formula	case	method	result
formation of IrH(Me-amd)I(CO) from Ir(Me-amd)(CO) and HI by gas-phase oxidative addition	Me-amd: N,N'-dimethylacetamidinate	ωB97X-D3(BJ)	Hirshfeld charge of Ir in the first reactant 0.06 e; internuclear distance of the reacting I–H bond in the second reactant 1.61 Å; I–H Mayer bond order in the second reactant (reacting bond) 0.99; Hirshfeld (stockholder) charge of iodine in the second reactant -0.06 e
the gas-phase oxygen transfer Ir(hfac)(CO)2 + N2O → IrO(hfac)(CO)2 + N2	hfac: hexafluoroacetylacetonate	ωB97X-D3(BJ)	Hirshfeld charge of Ir in the first reactant 0.10 e; internuclear distance of the reacting N–O bond in the second reactant 1.18 Å; N–O Mayer bond order in the second reactant (reacting bond) 1.74; Hirshfeld partial charge on N at the reaction site of the second reactant 0.22 e
formation of Ir(CH2CHCH2)(NH2)2(CO)3 from Ir(CH2CHCH2)(CO)3 and N2H4 by gas-phase oxidative addition	-	ωB97X-D3(BJ)	Hirshfeld charge of Ir in the first reactant 0.07 e; reactive nitrogen–nitrogen bond length in the second reactant 1.42 Å; Mayer bond order for the N-N bond of the second reactant that undergoes reaction 1.08; Hirshfeld partial charge on N at the reaction site of the second reactant -0.23 e